Simulation summary

We ran DD-RSH-CAM on Zn on Ti's site in rutile TiO2 [P42/mnm] and found that its distance from the Zn atom to its nearest neighbour, O (charge 0) is 1.97 Å and its displacement of the Zn atom from the lattice site (charge 0) is 0.22 Å.